Relaxed structures from a DFT study of an O vacancy near the interface of SiO2 on 4H-SiC(1-100)

They can include metastable forms and reference structures, such as a clean host or a free molecule. Learned potentials proposed many of the starting structures, and made any amorphous part.

A periodic cell (C160H8O137Si224, charge +1, net moment 1 μB), relaxed in HSE06:
529
Lattice="12.3112 10.0772 0 -12.3112 10.0772 0 -0.1149 0.7693 25.09" pbc="T T T"
Si -4.681 5.166 0.188
Si 4.539 5.28 0.191
C -4.542 7.072 0.202
C 7.77 7.07 0.212
C -7.698 7.193 0.163
C 4.616 7.193 0.168
H -9.268 10.027 0.188
H 3.048 10.029 0.187
Si -4.681 15.243 0.197
Si 4.534 15.357 0.184
Si 1.49 5.294 0.331
C 1.5 7.184 0.255
Si 1.487 15.369 0.33
C 1.498 17.258 0.259
Si -1.556 5.145 0.361
C -1.563 7.037 0.375
Si -1.557 15.222 0.368
C -1.564 17.114 0.383
Si 3.037 2.784 1.142
C -3.155 4.541 1.134
Si -9.246 7.761 1.142
Si -6.139 7.771 1.06
Si 3.067 7.763 1.141
Si 6.174 7.77 1.067
Si 6.103 12.768 1.149
Si 3.035 12.862 1.134
C -3.154 14.618 1.143
C -6.227 14.654 1.067
C 6.082 14.654 1.057
Si -0.009 2.647 1.169
Si -3.12 2.696 1.237
C -0.004 4.534 1.183
C 3.046 4.678 1.197
Si -3.092 7.757 1.204
Si -0.025 7.76 1.191
Si 9.219 7.755 1.214
C -9.26 9.629 1.212
C -0.07 9.638 1.207
C 3.052 9.631 1.21
C -6.137 9.654 1.173
C -3.114 9.653 1.193
C 6.175 9.654 1.176
C 9.198 9.651 1.198
Si -0.01 12.725 1.17
Si -6.208 12.769 1.153
Si -3.121 12.774 1.24
C -0.005 14.612 1.188
C 3.044 14.754 1.198
Si -0.026 17.835 1.197
C -0.07 19.714 1.211
C 1.536 2.085 2.041
Si -7.711 10.28 2.033
Si 1.506 10.272 2.048
Si 4.601 10.28 2.033
C -7.752 12.178 2.019
C 1.535 12.164 2.038
C 4.559 12.179 2.015
C -1.562 2.079 2.079
Si -10.805 10.27 2.052
Si -4.641 10.268 2.099
Si -1.583 10.263 2.104
Si 7.671 10.266 2.102
Si 10.729 10.262 2.108
C -4.672 12.163 2.08
C -1.562 12.158 2.082
C 7.639 12.162 2.076
Si -6.195 5.217 2.876
Si -3.128 5.212 2.915
Si 6.118 5.217 2.885
C -6.158 7.116 2.857
C -0.021 7.1 2.949
C 3.063 7.139 2.928
C 6.155 7.116 2.866
Si -3.127 15.289 2.925
C 3.06 17.215 2.93
Si -0.023 5.2 2.951
Si 3.056 5.252 2.954
C -3.1 7.107 2.953
Si -0.024 15.277 2.956
Si 3.053 15.328 2.959
C -3.1 17.184 2.963
C -0.022 17.177 2.955
Si -1.566 2.702 3.836
Si 1.519 2.706 3.818
C -4.665 4.594 3.801
C -1.583 4.59 3.815
C 1.522 4.595 3.835
C 4.594 4.601 3.813
Si -4.645 7.737 3.81
Si -1.561 7.732 3.835
Si 1.519 7.748 3.824
Si 7.668 7.735 3.822
Si -7.701 7.752 3.787
Si 4.611 7.753 3.791
C -10.806 9.634 3.83
C -7.71 9.64 3.813
C 1.505 9.635 3.826
C 4.602 9.641 3.814
Si -7.733 12.788 3.805
Si -4.655 12.784 3.837
Si -1.567 12.782 3.839
Si 1.517 12.784 3.817
Si 4.578 12.787 3.803
Si 7.656 12.784 3.831
C -4.661 14.672 3.813
C -1.58 14.668 3.824
C 1.516 14.673 3.846
C 4.596 14.678 3.817
Si -1.56 17.808 3.845
Si 1.517 17.824 3.829
C -4.639 9.624 3.853
C -1.572 9.621 3.858
C 7.673 9.623 3.858
C 10.74 9.619 3.864
Si -0.028 0.182 4.725
C -0.026 2.077 4.708
Si -9.259 10.262 4.7
Si -6.183 10.265 4.712
Si -3.105 10.261 4.735
Si -0.028 10.263 4.718
Si 3.051 10.26 4.698
Si 6.13 10.265 4.714
Si 9.207 10.257 4.739
C -9.262 12.158 4.702
C -6.194 12.158 4.698
C -3.107 12.158 4.723
C -0.026 12.16 4.711
C 3.047 12.156 4.697
C 6.12 12.159 4.698
C 9.203 12.155 4.717
Si -4.652 5.227 5.577
Si -1.575 5.225 5.587
Si 1.517 5.225 5.598
Si 4.594 5.228 5.587
C -7.709 7.123 5.576
C -4.645 7.118 5.584
C -1.567 7.115 5.606
C 1.516 7.12 5.604
C 4.602 7.125 5.581
C 7.67 7.118 5.602
Si -4.649 15.304 5.593
Si -1.575 15.303 5.599
Si 1.505 15.304 5.613
Si 4.599 15.305 5.592
C -1.565 17.192 5.619
C 1.511 17.197 5.612
Si -0.034 2.702 6.473
C -3.118 4.594 6.473
C -0.03 4.591 6.457
C 3.056 4.598 6.492
Si -6.175 7.746 6.47
Si -3.109 7.746 6.478
Si -0.03 7.745 6.486
Si 3.059 7.74 6.483
Si 6.136 7.746 6.481
C -9.264 9.632 6.479
C -6.179 9.633 6.484
C -3.099 9.634 6.504
C -0.032 9.632 6.491
C 3.046 9.629 6.479
C 6.137 9.635 6.487
C 9.213 9.63 6.51
Si -9.267 12.784 6.467
Si -6.185 12.783 6.462
Si -3.103 12.785 6.495
Si -0.037 12.786 6.479
Si 3.04 12.78 6.46
Si 6.133 12.783 6.461
Si 9.209 12.782 6.484
C -6.188 14.671 6.472
C -3.104 14.674 6.491
C -0.043 14.675 6.499
C 3.053 14.671 6.485
C 6.138 14.671 6.487
Si -3.103 17.819 6.498
Si -0.032 17.818 6.506
Si 3.059 17.821 6.475
C -0.03 19.704 6.502
C 1.496 2.078 7.349
Si -7.723 10.265 7.349
Si 4.589 10.256 7.346
C -7.723 12.158 7.326
C 1.495 12.155 7.348
C 4.588 12.151 7.311
C -1.566 2.076 7.385
Si -10.805 10.261 7.372
Si -4.64 10.264 7.371
Si -1.561 10.272 7.387
Si 1.503 10.259 7.365
Si 7.676 10.268 7.376
Si 10.75 10.26 7.395
C -4.647 12.158 7.358
C -1.56 12.17 7.398
C 7.672 12.167 7.364
Si -3.112 5.232 8.243
Si -0.024 5.225 8.216
C -6.165 7.118 8.243
Si -6.188 15.303 8.238
Si 3.054 5.221 8.278
C -3.113 7.122 8.251
C -0.04 7.117 8.263
C 3.057 7.116 8.274
C 6.144 7.119 8.255
Si -3.101 15.306 8.27
Si -0.056 15.304 8.278
Si 3.047 15.303 8.255
Si 6.15 15.307 8.26
C -3.099 17.199 8.281
C -0.042 17.197 8.296
C 3.06 17.195 8.261
Si 4.584 12.779 9.047
Si 1.483 2.697 9.111
C -1.558 4.586 9.071
C 1.486 4.588 9.131
Si -7.692 7.744 9.12
Si -4.64 7.746 9.149
Si 1.498 7.736 9.144
Si 4.616 7.726 9.148
Si -1.588 7.757 9.142
C -7.718 9.622 9.115
C -4.633 9.632 9.146
C 1.493 9.624 9.145
C 4.595 9.613 9.116
C 7.687 9.641 9.149
Si -7.721 12.786 9.076
Si -4.651 12.787 9.123
Si 1.479 12.771 9.109
Si 7.682 12.8 9.131
C -4.654 14.674 9.101
C 1.488 14.662 9.135
C 4.604 14.668 9.128
Si 1.515 17.821 9.144
Si -1.562 2.7 9.162
C -4.625 4.611 9.203
C 4.607 4.598 9.17
Si 7.676 7.751 9.157
C -10.811 9.626 9.154
C -1.558 9.642 9.164
C 10.748 9.641 9.185
Si -1.562 12.791 9.187
C -1.58 14.685 9.226
Si -1.583 17.828 9.198
C -9.264 12.123 9.901
C 3.049 12.114 9.884
C 6.107 12.146 9.916
Si -9.254 10.231 10.002
Si 3.052 10.216 9.986
Si -6.187 10.27 9.987
Si -3.096 10.274 10.04
Si 6.129 10.257 9.976
C -6.207 12.151 9.959
C -3.117 12.157 10.02
C -0.022 2.083 10.081
Si -0.027 10.259 10.078
Si 9.215 10.294 10.063
C -0.012 12.168 10.108
C 9.194 12.187 10.064
Si -0.024 20.339 10.081
Si -1.557 5.23 10.789
Si -4.663 15.313 10.845
Si 1.46 5.229 10.908
C -7.654 7.124 10.9
C -1.626 7.134 10.918
C 1.484 7.117 10.925
C 4.651 7.115 10.946
C 7.679 7.138 10.943
C -4.648 7.151 10.948
Si 1.472 15.311 10.891
Si 4.613 15.316 10.889
C 1.525 17.2 10.924
Si 4.638 5.22 10.987
Si -4.604 5.268 11.009
Si -1.593 15.339 11.037
C -1.598 17.236 11.022
Si 6.061 12.735 11.633
Si -9.291 12.783 11.592
Si 3.025 12.758 11.568
C 3.014 4.585 11.716
C 6.144 9.685 11.749
Si -6.255 12.758 11.711
C 3.036 14.646 11.687
C -2.982 4.623 11.82
C -0.085 4.618 11.825
Si -0.078 7.725 11.791
Si 3.071 7.684 11.762
Si -6.155 7.825 11.822
Si 6.173 7.805 11.833
C -9.241 9.578 11.794
C 3.057 9.557 11.766
C -6.186 9.692 11.756
C -3.09 9.692 11.833
Si -3.106 12.764 11.789
C -6.107 14.628 11.85
C -3.191 14.644 11.79
C 6.117 14.643 11.834
Si -0.013 17.835 11.822
Si 3.114 17.787 11.75
Si -0.036 2.74 11.876
Si -3.146 7.818 11.854
C -0.031 9.601 11.883
C 9.206 9.725 11.855
Si -0.015 12.825 11.917
Si 9.213 12.817 11.857
C -0.023 14.721 11.934
Si -3.148 17.914 11.886
C -0.018 19.701 11.892
C 4.518 12.125 12.529
C 1.589 2.07 12.629
Si 4.583 10.236 12.605
C 1.619 12.117 12.636
C -7.821 12.194 12.595
C -4.714 12.2 12.632
C -1.575 2.085 12.73
Si -10.745 10.239 12.693
Si 1.56 10.199 12.675
Si -7.728 10.302 12.653
Si -4.668 10.332 12.664
Si 7.628 10.374 12.687
C -1.575 12.163 12.706
C 7.544 12.278 12.658
Si -1.554 10.29 12.783
Si 10.761 10.294 12.801
O -2.463 5.116 13.095
O -3.621 15.026 13.14
O 3.165 6.935 13.229
O 3.341 16.978 13.197
O -0.302 6.998 13.258
O 0.041 17.153 13.318
Si 2.827 5.337 13.433
Si -0.824 5.44 13.353
Si 3.055 15.396 13.35
O -5.973 7.505 13.453
O -3.397 7.54 13.479
O 6.374 7.532 13.465
Si -5.163 14.524 13.508
O -3.354 17.669 13.515
Si 6.172 14.403 13.646
Si 0.179 15.559 13.623
H -1.642 12.548 13.733
H -1.576 2.461 13.761
O 7.114 13.047 13.837
O 2.056 2.615 13.897
O 2.155 12.59 13.927
O -4.996 12.915 13.869
H 4.609 9.83 14.026
H -7.682 9.844 14.055
Si 3.784 12.723 14.066
Si -8.608 12.902 14.115
O 4.287 14.405 14.091
O -4.718 9.717 14.174
O 1.744 9.703 14.206
O -10.565 9.753 14.229
O 7.585 9.757 14.194
O 1.693 15.248 14.181
O 3.881 4.45 14.339
Si -4.688 8.092 14.324
Si 7.644 8.127 14.34
O -1.492 9.837 14.355
O 10.828 9.835 14.374
O -5.716 15.204 14.825
O -0.817 15.161 14.821
O -0.615 5.022 14.882
O -5.764 5.186 14.911
O -8.181 12.191 15.475
O 4.258 12.198 15.475
Si 1.764 8.987 15.655
O 2.818 17.844 15.735
Si 1.776 19.1 15.668
O 2.786 7.724 15.755
O -4.667 7.819 15.919
O 7.655 7.851 15.929
O 0.235 8.526 15.935
Si -1.121 9.42 15.88
O 0.254 18.609 15.949
Si -1.109 19.497 15.902
Si -0.886 4.669 16.426
Si -0.939 14.76 16.384
Si -6.196 15.242 16.362
O -1.239 3.094 16.508
O 5.088 6.413 16.473
O -1.256 13.176 16.451
Si 6.106 15.285 16.481
O -7.249 6.433 16.573
O -2.359 8.688 16.579
O -2.342 18.763 16.61
O 2.292 10.099 16.724
Si 3.99 7.519 16.84
O -10.021 10.104 16.768
O -0.78 10.697 16.786
O 11.547 10.694 16.811
Si -8.343 7.57 16.875
Si -8.109 12.933 16.912
Si 4.205 12.923 16.933
O -6.807 13.858 16.927
O 5.482 13.886 17
O 2.979 3.883 17.138
O -2.143 5.457 17.051
O 4.621 9.023 17.082
O -7.683 9.051 17.124
O 2.952 13.93 17.054
O -2.163 15.527 17.079
Si -3.799 8.356 17.226
Si 8.518 8.362 17.243
O 0.471 15.009 17.173
O -4.855 15.34 17.201
O 0.484 4.929 17.266
O -4.84 5.255 17.26
Si -0.565 2.02 17.509
Si -0.595 12.108 17.47
Si 3.586 10.139 17.71
Si -8.717 10.178 17.742
O 0.955 12.496 17.717
O 0.985 2.408 17.751
Si 1.576 3.909 17.913
O 4.176 11.641 17.911
O -8.111 11.668 17.922
Si 1.55 13.995 17.852
Si -3.454 5.532 18.001
O -4.525 9.631 17.964
O 7.795 9.644 17.974
Si -3.502 15.605 17.99
O 3.264 7.108 18.231
O 3.194 17.247 18.239
O -3.602 7.138 18.313
O -3.631 17.211 18.322
O -1.263 12.216 18.924
O -1.23 2.122 18.965
O -3.373 4.368 19.14
O -3.435 14.441 19.131
O -9.114 9.647 19.219
O 3.183 9.6 19.179
O 1.869 4.291 19.444
O 1.862 14.389 19.381
Si -4.29 10.206 19.502
Si 8.027 10.214 19.511
Si 3.339 8.025 19.566
Si -8.987 8.067 19.586
O -2.721 9.786 19.634
O 9.595 9.799 19.648
O -4.416 11.866 19.779
O 7.903 11.879 19.776
O -7.5 7.793 20.141
O 4.82 7.798 20.153
Si -3.754 13.336 20.307
Si 8.577 13.339 20.311
O -0.609 8.168 20.372
O -0.615 18.248 20.38
O 2.088 7.631 20.476
O -5.303 9.323 20.466
O 7.014 9.331 20.475
Si -1.026 12.251 20.527
O 2.086 17.747 20.509
Si -1.017 2.163 20.569
Si -1.635 9.384 20.758
Si -1.64 19.46 20.776
Si 1.225 4.333 20.921
Si 1.23 14.419 20.874
O -0.779 10.735 21.047
O 0.206 13.176 20.997
O 0.43 15.827 21.037
O -2.4 2.802 21.104
O 0.202 3.092 21.061
O 0.421 5.742 21.069
Si 0.623 7.351 21.086
Si -6.21 8.082 21.069
Si 6.112 8.084 21.077
O 11.532 10.725 21.09
O -2.4 12.89 21.079
Si 0.618 17.437 21.093
O -5.389 6.69 21.245
O 6.932 6.692 21.253
O -4.525 14.273 21.424
O 7.791 14.283 21.409
O 2.452 4.133 21.985
O -2.627 8.988 21.961
O 9.671 8.977 21.968
O 2.442 14.221 21.959
Si -4.514 5.662 22.16
Si -4.514 15.732 22.169
O -3.078 6.442 22.349
O -3.076 16.508 22.364
O -6.835 8.36 22.525
O 5.488 8.36 22.534
O 0.636 7.896 22.592
O 0.622 17.961 22.607
Si -2.937 7.899 23.079
O -9.378 8.976 23.141
O 2.941 8.979 23.14
Si -2.941 17.968 23.089
Si 2.758 4.507 23.524
Si 2.747 14.586 23.507
Si -7.839 8.937 23.627
Si 4.479 8.937 23.63
O -4.993 5.472 23.711
Si 1.412 8.795 23.664
O -11.548 10.297 23.707
O 0.765 10.302 23.703
O -4.995 15.548 23.721
Si 1.407 18.867 23.668
O 4.106 5.417 23.776
O -7.341 10.497 23.758
O 4.972 10.498 23.76
O 4.094 15.498 23.767
O 1.472 5.42 23.927
O -4.31 8.241 23.92
O 7.999 8.237 23.93
O 10.496 10.946 23.917
O -4.662 10.981 23.88
O -1.816 10.95 23.912
O 7.651 10.975 23.882
O 1.463 15.496 23.924
H -1.621 5.501 24.04
H -1.621 15.577 24.047
O -1.665 8.116 24.062
O -1.669 18.194 24.07
Si -0.327 1.035 24.585
O 2.871 3.26 24.592
Si -0.327 11.115 24.581
Si -6.136 11.198 24.572
Si 6.178 11.195 24.574
Si -3.239 11.287 24.619
Si 9.073 11.283 24.623
O 2.865 13.341 24.581
O -0.087 2.651 24.784
O -0.09 12.731 24.783
O -6.348 12.804 24.766
O 5.965 12.802 24.763
O -3.228 12.906 24.831
O 9.083 12.902 24.829
